Q: What does PBEsol give for the (100) facet of PtPdSi (I-4m2) (10.1 Å thick) (remark: doubtful)?
A: The density of states within about 0.2 eV of the Fermi energy is 0.348 states/eV per atom.

Q: What does PBEsol give for MnFeCo5Pd (P4/mmm)?
A: The density of states within about 0.4 eV of the Fermi energy is 1.366 states/eV per atom, the spin polarisation in the vicinity of the Fermi level is -6.68 % and the largest atomic spin magnetic moment is 2.802 Bohr magnetons.

Task: estimate the LDA result for PbTi3 (P63/mmc).
Answer: density of states within about 0.2 eV of the Fermi energy 1.091 states/eV per atom

Task: estimate the PBE result for the (010) facet of In3GaSb4 (Cm) (9.2 Å thick).
Answer: ⟨d_NN⟩ 2.778 Å, vertical distance between the film's topmost and bottommost nuclei 7.776 Å and minimum distance between any two atoms 2.679 Å